At the HSE06 level, substitutional Se on the B site in FeW2B2 (P4/mbm) (substituted fraction x = 1/12) shows a density of states N(E) averaged over approximately EF ± 0.4 eV of 0.360 states/eV per atom, a spin polarisation near the Fermi level of 6.03 %, a total spin moment per cell of 16.72 μ_B and a largest local spin magnetic moment μ_spin of 2.688 μ_B.